Simulation summary

We ran r2SCAN+rVV10 on a surface Ru atom (bonded to 9 Ru, and to Zn of the adsorbate; 1.2 Å below the adsorbate-free surface's top heavy atom) beside reacted ZnEt2 (split into C2H5Zn (on Ru) and C2H5 (on Ru)) on Ru(0001) with a quarter monolayer of atomic oxygen adsorbed at hcp hollows in a (2×2) arrangement (θ = 0.57 nm⁻²) (remark: other products may be lower) and found that its shortest bond length Ru-Ru is 2.55 Å, its longest bond length Ru-Ru is 2.72 Å and its bond length Ru-Zn (to the adsorbate) is 2.69 Å.